[GGA-PBE] CrFeTe₂ (chromium iron telluride) [Imm2, no. 44], (010) facet, 11.4 Å thick film: nearest-neighbor distance averaged over all atoms = 2.612 Å, extent of the slab's atomic coordinates along the surface normal = 11.34 Å, shortest interatomic contact = 2.381 Å
[BLYP] O3-type sodium chromium disulfide(112̄0) surface, 5.3 Å thick film: workfunction = 3.44 eV
[vdW-DF-C09] MgZnO2 [Cm], neutral Zn vacancy (site 2 of 3), 36-atom cell: total spin moment per cell = 2 Bohr magnetons, largest on-site spin moment = 0.322 Bohr magnetons
[LDA] TiSiC₂ [P3m1, no. 156] (remark: doubtful): effective mass of electrons = 0.25 m_e